Simulation summary

TaIrCu2 in I4/mmm by PBEsol+SOC => density of states within about 0.2 eV of the Fermi level 0.499 states/eV per atom, mean Fermi velocity 4.568 10⁵ m/s
full-Heusler Co2MnGa by DFT-PBEsol => density of states within about 0.2 eV of the Fermi level 0.557 states/eV per atom, mean Fermi velocity 1.899 10⁵ m/s, spin polarisation near the Fermi level 75.41 %, largest spin moment on one atom 2.642 μB [lab value: ordered moment = 3 μB (L21, for Mn)]
NbVW in P3m1 by LAK => density of states within about 0.2 eV of the Fermi level 1.189 states/eV per atom, mean Fermi velocity 3.615 10⁵ m/s
Heusler MnPd2In, at 2.5 GPa by rMS-RPBEl => density of states within about 0.2 eV of the Fermi level 0.431 states/eV per atom, mean Fermi velocity 8.016 10⁵ m/s, spin polarisation near the Fermi level -17.87 %, largest spin moment on one atom 4.123 μB [lab value: MnPd2In (cubic, Fm-3m) at ambient pressure: ordered moment = 4.3 μB (for Mn, 4.2 K)]
hexagonal SrPt3Ga2 in P6/mmm by DFT-PBEsol => density of states within about 0.2 eV of the Fermi level 0.260 states/eV per atom, shear modulus (Hill average) 69.19 GPa, Young's modulus (Hill average) 178.9 GPa, elastic constant C11 229.4 GPa, elastic constant C12 75.40 GPa, elastic constant C13 104.9 GPa
rutile-type TaO2 by MS2 => density of states within about 0.2 eV of the Fermi level 0.398 states/eV per atom
cubic CoPtSi in F-43m by r2SCAN+SOC => density of states within about 0.2 eV of the Fermi level 0.448 states/eV per atom
Y2NiZn in Fm-3m by DFT-PBEsol => density of states within about 0.2 eV of the Fermi level 0.598 states/eV per atom, mean Fermi velocity 4.338 10⁵ m/s, shear modulus (Hill average) 36.08 GPa, Young's modulus (Hill average) 94.10 GPa, elastic constant C11 128.2 GPa, elastic constant C12 55.82 GPa
Nb2GaC in R3m by DFT (r2SCAN) => density of states within about 0.2 eV of the Fermi level 0.379 states/eV per atom, mean Fermi velocity 4.980 10⁵ m/s
rhombohedral TaNb2Au6 in R-3m, at 8 GPa by r2SCAN+SOC => density of states within about 0.2 eV of the Fermi level 0.265 states/eV per atom
orthorhombic HfNb2C2 in Immm by r2SCAN+SOC => density of states within about 0.2 eV of the Fermi level 0.284 states/eV per atom
orthorhombic ZrPSe in Immm by DFT (LDA) => density of states within about 0.2 eV of the Fermi level 0.142 states/eV per atom
tetragonal La2IrGaSb in P4/mmm by DFT (r2SCAN) => density of states within about 0.2 eV of the Fermi level 0.461 states/eV per atom
RuRhPt2Al4 in P4mm by r2SCAN+SOC => density of states within about 0.2 eV of the Fermi level 0.274 states/eV per atom
cubic Ce3CoSn in Pm-3m by mBEEF => density of states within about 0.2 eV of the Fermi level 2.416 states/eV per atom, spin polarisation near the Fermi level 79.97 %, largest spin moment on one atom 0.964 μB
orthorhombic MgIr3 in Imm2, -2.25% biaxial strain in the (001) plane, other dimensions held by vdW-DF-cx => density of states within about 0.2 eV of the Fermi level 0.440 states/eV per atom, mean Fermi velocity 5.852 10⁵ m/s, energy relative to the unstrained cell 31.42 meV/atom, mean in-plane stress, positive in tension -16.45 GPa